Calculated properties

intermetallic Zr3Ga5 (#63), r2SCAN-relaxed structure, b < a < c by PBEsol → ballistic conductance per unit area across the (001) plane 0.343 ×10¹⁵ S/m², ballistic conductance per unit area across the (100) plane 0.309 ×10¹⁵ S/m², ballistic conductance per unit area across the (010) plane 0.308 ×10¹⁵ S/m², ballistic conductance per unit area across the (110) plane 0.309 ×10¹⁵ S/m², ballistic conductance per unit area across the (101) plane 0.327 ×10¹⁵ S/m², ballistic conductance per unit area across the (011) plane 0.328 ×10¹⁵ S/m²
intermetallic PdGa5 (#140), after r2SCAN structural relaxation by LAK → ballistic conductance per unit area across the (001) plane 0.516 ×10¹⁵ S/m², ballistic conductance per unit area across the (100) plane 0.251 ×10¹⁵ S/m², ballistic conductance per unit area across the (110) plane 0.241 ×10¹⁵ S/m², ballistic conductance per unit area across the (101) plane 0.369 ×10¹⁵ S/m², ballistic conductance per unit area across the (111) plane 0.333 ×10¹⁵ S/m²
lanthanum nickel carbide (LaNiC2) (#38), r²SCAN geometry, a < b < c setting by r2SCAN → ballistic conductance per unit area across the (111) plane 0.485 ×10¹⁵ S/m²
scandium ruthenium germanide (ScRuGe) (#189), after r2SCAN structural relaxation by r²SCAN+SOC → ballistic conductance per unit area across the (0001) plane 0.535 ×10¹⁵ S/m², ballistic conductance per unit area across the (10-10) plane 0.0549 ×10¹⁵ S/m², ballistic conductance per unit area across the (11-20) plane 0.0560 ×10¹⁵ S/m², ballistic conductance per unit area across the (10-11) plane 0.464 ×10¹⁵ S/m²
C14 Ru2Sc, after r2SCAN structural relaxation by PBEsol → ballistic conductance per unit area across the (0001) plane 0.935 ×10¹⁵ S/m², ballistic conductance per unit area across the (10-10) plane 0.595 ×10¹⁵ S/m², ballistic conductance per unit area across the (11-20) plane 0.615 ×10¹⁵ S/m², ballistic conductance per unit area across the (10-11) plane 0.724 ×10¹⁵ S/m²
MoPt (Pmma) by TASK (remark: not checked against measurements) → ballistic conductance per unit area across the (111) plane 0.861 ×10¹⁵ S/m², orientation-averaged ballistic conductance per unit area 0.767 ×10¹⁵ S/m²
hexagonal AsPd2, after r2SCAN structural relaxation by r²SCAN+SOC → ballistic conductance per unit area across the (0001) plane 0.473 ×10¹⁵ S/m², ballistic conductance per unit area across the (10-10) plane 0.514 ×10¹⁵ S/m², ballistic conductance per unit area across the (11-20) plane 0.517 ×10¹⁵ S/m², ballistic conductance per unit area across the (10-11) plane 0.483 ×10¹⁵ S/m²
Re7B3 (P63mc), r2SCAN structure by r2SCAN → ballistic conductance per unit area across the (0001) plane 0.504 ×10¹⁵ S/m², ballistic conductance per unit area across the (10-10) plane 0.450 ×10¹⁵ S/m², ballistic conductance per unit area across the (11-20) plane 0.448 ×10¹⁵ S/m², ballistic conductance per unit area across the (10-11) plane 0.492 ×10¹⁵ S/m²
L12 HfRh3 by RPBE (remark: not checked against measurements) → ballistic conductance per unit area across the (001) plane 0.995 ×10¹⁵ S/m², ballistic conductance per unit area across the (110) plane 0.999 ×10¹⁵ S/m², ballistic conductance per unit area across the (111) plane 1.02 ×10¹⁵ S/m², orientation-averaged ballistic conductance per unit area 1.01 ×10¹⁵ S/m²
ruthenium antimonide (RuSb) (#62), r2SCAN-relaxed structure, b < a < c by LAK → ballistic conductance per unit area across the (111) plane 0.655 ×10¹⁵ S/m²
Heusler AlHfPd2, after r2SCAN structural relaxation by HSE06 (remark: the lattice has imaginary phonons at 295 K in one or more functionals) → ballistic conductance per unit area across the (001) plane 0.571 ×10¹⁵ S/m², ballistic conductance per unit area across the (110) plane 0.646 ×10¹⁵ S/m², ballistic conductance per unit area across the (111) plane 0.693 ×10¹⁵ S/m²
intermetallic Ni3Sn (#194), after r2SCAN structural relaxation by LAK → ballistic conductance per unit area across the (0001) plane 0.821 ×10¹⁵ S/m², ballistic conductance per unit area across the (10-10) plane 0.440 ×10¹⁵ S/m², ballistic conductance per unit area across the (11-20) plane 0.459 ×10¹⁵ S/m², ballistic conductance per unit area across the (10-11) plane 0.668 ×10¹⁵ S/m²
D0a MoNi3, axes labelled so that a is shorter than b by HSE06 (remark: not checked against measurements; this method has a lower state, which isn't used) → ballistic conductance per unit area across the (001) plane 0.408 ×10¹⁵ S/m², ballistic conductance per unit area across the (100) plane 0.409 ×10¹⁵ S/m², ballistic conductance per unit area across the (010) plane 1.21 ×10¹⁵ S/m², ballistic conductance per unit area across the (110) plane 0.813 ×10¹⁵ S/m², ballistic conductance per unit area across the (101) plane 0.428 ×10¹⁵ S/m², ballistic conductance per unit area across the (011) plane 0.839 ×10¹⁵ S/m²
La10Si8O3 (P6/mmm), r2SCAN structure by r2SCAN → ballistic conductance per unit area across the (0001) plane 0.206 ×10¹⁵ S/m², ballistic conductance per unit area across the (10-10) plane 0.191 ×10¹⁵ S/m², ballistic conductance per unit area across the (11-20) plane 0.191 ×10¹⁵ S/m², ballistic conductance per unit area across the (10-11) plane 0.215 ×10¹⁵ S/m²
intermetallic LuZn2 (#74), r²SCAN geometry, a < b < c setting by PBEsol → ballistic conductance per unit area across the (001) plane 0.486 ×10¹⁵ S/m², ballistic conductance per unit area across the (100) plane 0.629 ×10¹⁵ S/m², ballistic conductance per unit area across the (010) plane 0.566 ×10¹⁵ S/m², ballistic conductance per unit area across the (110) plane 0.630 ×10¹⁵ S/m², ballistic conductance per unit area across the (101) plane 0.608 ×10¹⁵ S/m², ballistic conductance per unit area across the (011) plane 0.555 ×10¹⁵ S/m²
intermetallic LaAg2 (#74), r²SCAN geometry, a < b < c setting by LAK → ballistic conductance per unit area across the (001) plane 0.468 ×10¹⁵ S/m², ballistic conductance per unit area across the (100) plane 0.518 ×10¹⁵ S/m², ballistic conductance per unit area across the (010) plane 0.440 ×10¹⁵ S/m², ballistic conductance per unit area across the (110) plane 0.514 ×10¹⁵ S/m², ballistic conductance per unit area across the (101) plane 0.514 ×10¹⁵ S/m², ballistic conductance per unit area across the (011) plane 0.474 ×10¹⁵ S/m²